SrMgSb (I4/mmm) was studied in PBEsol, where its lowest zone-center optical phonon frequency (negative if imaginary) equals 63.65 cm-1.
Within SevenNet-0 (machine-learned potential), trigonal ZrNb₂Si₂C₅ (P3m1) is found to have a lowest zone-center optical phonon frequency (negative if imaginary) of 45.92 cm-1.